Calculated properties

crystal; space group; theory; energy of formation [eV/atom]
KPt2O4; I41/a; PBEsol; -0.79
Y4RhCd; F-43m; r2SCAN; -0.50